| Crystal | Space group | Method | Result |
|---|---|---|---|
| magnesium neptunium oxide MgNpO₄ | Cmmm | r2SCAN+U | V/N 12 A^3/atom |
| vanadium iron silicide VFe₁₁Si₄ | R3̄m | DFT-r2SCAN | shear modulus 83.1 GPa; E-modulus 214 GPa; Poisson ratio (ν) 0.29; mass per unit volume 7.28 g/cm³; bulk modulus 170 GPa; universal anisotropy index (5G_V/G_R + K_V/K_R − 6) 2.8 |
| Ti₂Co₃ intermetallic | I4/mmm | DFT-r2SCAN | nearest-neighbour Co–Co distance 2.52 angstrom; Ti–Co nearest-neighbor distance 2.55 angstrom |
| ZrPdPt₂ intermetallic | P4/mmm | DFT-r2SCAN | bare conduction-electron plasma energy E_p 2.52 eV; ħω of the lowest plasmon 12.66 eV; solar absorptivity of the opaque material 43 %; luminous transmittance of a 10 nm thick film 9 %; hyperbolic spectral bandwidth Δ(ħω) 0.00 eV; average interband dielectric loss factor ε″ over the 800–2500 nm band 11 |
| La₂Ir₅Ga₂ intermetallic | R3̄m | DFT-r2SCAN | resistivity–mean free path product along the worst axis 28.2 ×10⁻¹⁶ Ω m² |
| LaY₂PdPt₂Sn₃ | Amm2 | DFT-r2SCAN | formation energy from the elements -1.1 eV per atom |
| C16H9ClO4 | P-1 | r2SCAN+rVV10 | effective mass of electrons (31° from the normal to the a–c plane) 5.0 mₑ; m_e* at 6° from [011̄] 8.7 mₑ; m_e* at 8° from the (100) plane normal 21 mₑ |
| Sc₆MgAl intermetallic | P4/mmm | DFT-r2SCAN | calculated bandgap 0.0 eV |
| lanthanum palladium telluride La₆PdTe₅ | C2/m | r2SCAN+rVV10 | n(Te 5s) per atom summed over filled states 1.6; occupied Te 5s band centre relative to E_F -12.03 eV; n(Te 5p) per atom summed over filled states 4.4; occupied Te 5p band centre relative to E_F -3.78 eV |
| barium copper silver antimonide Ba₂Cu₃AgSb₄ | P4̄m2 | r2SCAN+rVV10 | V/N 24 A^3/atom |
| BiSBr | Pnma | r2SCAN+rVV10 | mean Bader basin volume V_Bader of Bi 23.1 Å³; mean Bader basin volume V_Bader of S 28.8 Å³; mean Bader basin volume V_Bader of Br 35.1 Å³ |
| aluminum tantalum oxide AlTaO₄ | Cmmm | DFT-r2SCAN | Bader partial charge averaged over Al sites 2.60 e; Bader partial charge averaged over Ta sites 3.05 e; Bader partial charge averaged over O sites -1.41 e |
| ordered LiHf₀.₅Ti₀.₅PdIn | P4̄m2 | DFT-r2SCAN | E above hull 0.0 meV atom⁻¹; cohesion energy 3.94 eV per atom; mass per unit volume 8.63 g/cm³; formation energy per atom including spin-orbit coupling -0.546 eV per atom |
| potassium barium uranium sulfide K₂Ba₂US₆ | C2/m | DFT-HSE06 | calculated direct band gap 2.37 eV; calculated band gap in the presence of spin-orbit coupling 2.15 eV; calculated min. direct gap (incl. SOC) 2.17 eV |
| MnNi₂Al₅ intermetallic | I4/mmm | DFT-r2SCAN | DOS(E_F) 0.23 per eV per atom |
| titanium tantalum phosphide Ti₂TaP₂ | P4/mbm | DFT-r2SCAN | C11 298 GPa; C12 89.6 GPa; C13 128 GPa; C33 268 GPa; C44 109 GPa; C66 103 GPa |